Li<sub>9</sub>Mg<sub>2</sub>CoO<sub>3</sub> [No. 164]
functional: vdW-DF2
remark: doubtful: it includes the strain energy of another functional's geometry
energy of mixing from Li3MgO and Li3CoO in the Pm-3m structure: -14.27 meV/atom